1. Mg₂ZnCdSe₄ (space group #8): HSE06 calculated bandgap energy 2.59 eV
2. Pb₃STe₂ (space group #164): PBEsol calculated bandgap energy 0.45 eV
3. stannite copper zinc germanium sulfide (space group #121): HISS calculated bandgap energy 2.16 eV [experimental value: band gap = 2.25 eV (stannite, 300 K, direct)]
4. Cd3ZnTe4 (space group Amm2), -3% uniaxial strain along [100]: PBE0-1/3 calculated bandgap energy 2.65 eV